Compound, Space group, Theory, Bulk modulus B [GPa]
Cu2ZnO4, I41/amd, r2SCAN+U, 99
BaLa2GeSe2, #51, r2SCAN+rVV10, 54
La4ZrN5, #12, DFT (r2SCAN), 130
NaSn2I3Br2, #63, DFT (r2SCAN), 12